Computed values

DFT-r2SCAN run on nickel indium boride Ni21InB20 (space group Pm-3m) finished: K0 = 228 GPa
DFT-r2SCAN run on zirconium vanadium silicide ZrVSi (space group P4/nmm) (remark: the magnetic order is undecided) finished: max. atomic moment = 0.33 μ_B, Js = 0.00 T, Fermi-level spin polarization magnitude = 0.00 %, energy gain of the FM state over the most stable alternative spin configuration = 0.0 meV per magnetic atom
an optimally tuned hybrid (PBE-based) run on Li3Cu(SO4)2·2H2O (space group P1) finished: tuned short-range Fock exchange fraction α = 37.7 %, spatial spread of the Wannier orbital on which the hybrid functional is tuned = 1.59 Å²
DFT-r2SCAN run on titanium niobium tungsten carbide Ti2NbWC4 (space group I-4m2), (100)-oriented surface finished: electron work function = 3.70 eV